Compound & Case & Method & Remark & Stable charge state q for any E_F in the a-In₂O₃ gap [e] \\
\hline
missing O atom near the interface of amorphous HfO₂ with amorphous In₂O₃ & z = 4.2 Å into a-In₂O₃ (z = 0 at interface 2), bonding neighbors: 4 In & r2SCAN meta-GGA & one site in one model; shallow levels aren't counted; the defect moves or rebonds away from this site; a lower structure may be missing & 2 \\